Calculated properties

| crystal | space group | case | theory | remark | calculated largest gap near EF [eV] | calculated energy of the lowest unoccupied state relative to the highest occupied state [eV] |
|---|---|---|---|---|---|---|
| Ba₂LuBiO₆ | #12 | neutral Vac_O (5-fold site), 30-site supercell | DD-r2SCANH | doubtful: the cell, or its vacuum, may be too small for this result | 3.086 | 3.086 |